When Pt3AuZn2 [P4/mmm] is calculated with r2SCAN+SOC, the mean atomic volume is 14.8 A^3/atom. We ran r2SCAN on Rb2CdF2I2 [I4/mmm] and found that its lowest zone-centre optic mode frequency (negative when imaginary) is 38.88 cm^-1, its average high-frequency dielectric constant is 3.103, its isotropically averaged refractive index n(λ → ∞) is 1.762 and its optical anisotropy Δn (ne − no) is 0.140. We ran HSEsol+SOC on Ba2SrCa7Mg2 [I4mm] and found that its mean atomic volume is 43.0 A^3/atom. When Na2FeBr4 [Cmmm] is calculated with PBEsol, the heat of formation is -1.15 eV/atom. When Zr2Ir [I4/mcm] (+3% shear strain between [100] and [001]) is calculated with r2SCAN+SOC, the mean density of states in a window of roughly ±0.2 eV centred on EF is 1.021 states/eV per atom, the E_strain is 2.432 meV atom⁻¹ and the shear stress is 1.243 GPa. When ScGaZnO4 [R3m] is calculated with SevenNet-0+D3(BJ) (machine-learned potential), the mean atomic volume is 11.5 A^3/atom. When ordered Si0.5Ge0.5 [R-3m] ((0001) in-plane biaxial strain of -1.5%) is calculated with v2-sregTM, the calculated energy band gap is 0.36 eV. Experiment gives Si0.5Ge0.5 (alloy, amorphous) an optical gap of 1.43 eV (film, hydrogenated a-Si,Ge:H, about 50 at.% Ge, magnetron sputtered, Tauc plot). We ran PBEsol on CsNaCdS2 [P3m1] (remark: doubtful) and found that its average high-frequency dielectric constant is 4.880, its lattice thermal conductivity (κxx + κyy + κzz)/3 at 300 K is 1.504 W m-1 K-1, its lattice contribution to the thermal conductivity normal to the c axis at 300 K is 1.537 W m-1 K-1, its lattice thermal conductivity in the c direction at 300 K is 1.439 W m-1 K-1, its average lattice thermal conductivity of the isotopically pure crystal at 300 K is 1.507 W m-1 K-1 and its isotropically averaged refractive index n(λ → ∞) is 2.209. We ran r2SCAN on LiCdP [R-3m] and found that its heat of formation is -0.53 eV/atom. When AgZnScSe3 [Cm] is calculated with LDA, the mean atomic volume is 24.5 A^3/atom. When V4Nb [R-3m] is calculated with PET-MAD-S 1.6 (machine-learned potential), the bulk modulus K is 138 GPa. We ran r2SCAN on BeSe [P42/mnm] (+2% uniaxial strain along [001], other dimensions held) and found that its lowest zone-centre optic mode frequency (negative when imaginary) is 44.00 cm^-1. When Cu3Au-type MnPt3 ((111) in-plane biaxial strain of +2%) is calculated with AM05 (remark: without LO-TO splitting), the highest Γ-point phonon frequency is 212 cm^-1. We ran PBEsol+SOC on ZrAgZn2 [Fm-3m] and found that its mean atomic volume is 16.2 A^3/atom. When Mn2CoSn [F-43m] (uniaxially strained by +2.4% along [111]) is calculated with HSE06, the mean atomic volume is 15.4 A^3/atom. When CTi2 [P-3m1] is calculated with HSE06, the calculated energy band gap is 0.00 eV. When MgHg2S3 [Immm] is calculated with HSE06, the mean atomic volume is 20.0 A^3/atom. When CuPd2 [I4/mmm] is calculated with r2SCAN, the calculated energy band gap is 0.00 eV. We ran PBEsol on Ag2CdGeTe2Se2 [C2] (ε_biax = +1.5% in the (100) plane, all other strains zero) and found that its lowest zone-centre optic mode frequency (negative when imaginary) is 31.47 cm^-1. We ran SevenNet-l3i5 (machine-learned potential) on MgYAl4 [Immm] and found that its lowest zone-centre optic mode frequency (negative when imaginary) is 28.89 cm^-1. We ran optB86b-vdW on Sc2VZn [P4/mmm] (remark: not the ground state; doubtful) and found that its calculated energy band gap is 0.00 eV. We ran PBEsol on LuTiNO2 [I2_12_12_1] and found that its electron effective mass m* is 0.70 m_0. When Sc2SeI4 [I4/mmm] is calculated with PET-OMAD-S (machine-learned potential), the lowest zone-centre optic mode frequency (negative when imaginary) is -89.28 cm^-1. When Pb3Zn2S5 [R3m] is calculated with rVV10 (remark: without LO-TO splitting), the highest Γ-point phonon frequency is 339 cm^-1. We ran PBEsol on Ca3As2 [P-3m1] and found that its crystallographic density Dx is 3.313 g/cm3, its mean distance to the closest neighbouring atom is 2.938 Å, its unit-cell edge length a is 4.836 Å, its cell parameter along the c axis is 6.683 Å and its average first-shell bond length around the Ca site is 3.020 Å. In experiments on Ca3As2 (phase not stated), the density is 3.031 g/cm³ (298 K). When Sn2Ge5C [Cmm2] (+0.8% biaxial strain in the (100) plane) is calculated with PBEsol, the mean atomic volume is 22.5 A^3/atom. We ran HSE06 on PbCu2SiSe2Te2 [C2] and found that its heat of formation is -0.30 eV/atom. When SrSnO3 [C2/m] (lattice parameters set to CaSnO3 values) is calculated with r2SCAN+D3(BJ), the calculated energy band gap is 3.01 eV. In the lab, unstrained SrSnO3 (Pnma) shows a band gap of 4.16 eV. When A15 V3Sb is calculated with GAM (remark: without LO-TO splitting), the highest Γ-point phonon frequency is 315 cm^-1. We ran PET-MAD-S 1.6 (machine-learned potential) on In4GaP4Sb [Imm2] and found that its mean atomic volume is 26.2 A^3/atom. We ran HSE06 on Zn5Cu4 [I4/mmm] (lattice parameters set to Au5Cu4 values) (remark: doubtful: it relaxed to a cell whose proportions differ from the given one's by over 8%) and found that its mean density of states in a window of roughly ±0.2 eV centred on EF is 0.228 states/eV per atom. We ran r2SCAN on ordered Cd0.6Mg0.4Se0.2Te0.8 [I-4m2] (P = 1 GPa) and found that its unit-cell edge length a is 4.533 Å, its cell parameter along the c axis is 31.39 Å, its crystallographic density Dx is 5.022 g/cm3, its mean distance to the closest neighbouring atom is 2.739 Å, its shortest Se–neighbor distance in the first coordination shell is 2.607 Å and its largest Se–ligand distance in the first coordination shell is 2.607 Å.